PBE+D4 run on AgInSeS (space group I212121), +2% biaxial strain in the (010) plane, other dimensions held (remark: doubtful: the gap is so narrow that the bands may be crossed or inverted) finished: calculated smallest direct gap = 0.057 eV
DFT (PBE) run on monoclinic HfO2 (space group P21/c) finished: hole mass (harmonic mean over directions) = 2.442 m_e
DFT (PBEsol) run on LaScBr4Cl2 (space group No. 6), ε_[001] = +0.75%, uniaxial (remark: doubtful: it relaxed to a cell whose proportions differ from the given one's by over 8%) finished: hole mass (harmonic mean over directions) = 1.684 m_e, energy relative to the unstrained cell = 0.047 meV/atom, uniaxial stress, positive in tension = 0.066 GPa
PET-OMAD-S (machine-learned potential) run on Ti3PtSi4 (space group No. 6) finished: energy of formation = -0.68 eV per atom
SevenNet-0 (machine-learned potential) run on FePtNi2 (space group Pmm2) finished: lowest optical phonon at the zone centre (negative if imaginary) = 83.26 cm⁻¹
PBE0@PBE run on Li2TaNbO6 (space group No. 148), +3% biaxial strain parallel to (0001) finished: calculated smallest direct gap = 5.385 eV
HSE06 hybrid DFT run on SnO2, sheet, +2% uniaxial strain in its plane, at right angles to a shortest lattice vector finished: ionization potential = 9.55 eV
r2SCAN meta-GGA run on SiC (space group No. 51) finished: energy of formation = 0.54 eV per atom [expt.: SiC (3C, F-43m): formation enthalpy = -62.7 kJ/mol (298 K)]
HSE06@PBE run on zinc-blende AlSb, -1.2% biaxial strain parallel to (111) finished: calculated smallest direct gap = 2.265 eV [expt.: unstrained AlSb (zincblende, F-43m): smallest direct gap = 2.3 eV (0 K, at zone centre)]
DFT (PBE) run on NaYBi6 (space group No. 123), -3% biaxial strain parallel to (001) finished: density of states within about 0.2 eV of the Fermi level = 0.494 states/eV per atom
SevenNet-l3i5 (machine-learned potential) run on ZrSi5N8 (space group No. 6) (remark: without LO-TO splitting) finished: top optical phonon = 1049 cm⁻¹
DFT (PBEsol) run on BaAuInAs2 (space group No. 156) finished: bulk modulus = 53 GPa
PET-OMat-S (machine-learned potential) run on NiCu2 (space group Fm-3m) finished: lowest optical phonon at the zone centre (negative if imaginary) = 182.3 cm⁻¹
DFT-LDA run on As6SSe4Te4, two-dimensional (2D) nanosheet (remark: doubtful: it includes the strain energy of another functional's geometry) finished: energy of formation = -0.02 eV per atom
DFT-LDA run on InGa2AlSb4 (space group No. 160), uniaxial strain ∥ [11-20]: -3%, transverse dimensions constant finished: energy relative to the unstrained cell = 8.363 meV/atom, uniaxial stress, positive in tension = -3.135 GPa
DFT-LDA run on SrCaTa2O6 (space group No. 44) finished: density of states within about 0.2 eV of the Fermi level = 0.269 states/eV per atom